First-principles data

Task: estimate the r²SCAN+rVV10 result for the (10-11) surface of YGa2 (P6/mmm).
Answer: surface energy 1.30 J/m2

Q: What does HSE06 with spin-orbit coupling give for SiSeS (P2_1/c)?
A: The calculated band gap is 3.68 eV.

Q: What does r²SCAN+rVV10 give for CrGa15Bi8P8 (C2) (remark: the magnetic order is undecided)?
A: The total magnetic moment per atom is 0.09 μ_B/atom.

Q: What does r²SCAN give for Pd2Te3 (R-3m)?
A: The shear elastic modulus is 23 GPa and the modulus of elasticity in tension is 61 GPa.